Simulation summary

MACE-MPA-0 (machine-learned potential) gives GeC2N4 (No. 224) a formation energy of 0.18 eV/atom. DFT-HSE06 gives Sn6AlGa2N3 (No. 12) a formation energy of 0.48 eV/atom. DFT-r2SCAN gives AuCu2Sn4 (No. 166) a formation energy of -0.01 eV/atom. DFT-PBEsol gives SrCr2O5 (No. 11) a formation energy of -2.20 eV/atom. DFT-r2SCAN predicts that Co2CuSn (Fm-3m) has a formation energy of 0.21 eV/atom. r2SCAN+rVV10 predicts that CdBeSeTe (No. 160) has a formation energy of -0.45 eV/atom. PET-OMat-S (machine-learned potential) gives Pd5Li (No. 65) a formation energy of -0.19 eV/atom. DFT-HSE06 predicts that GdNb2Al4 (No. 139) (remark: doubtful: it includes the strain energy of another functional's geometry) has a formation energy of -0.48 eV/atom.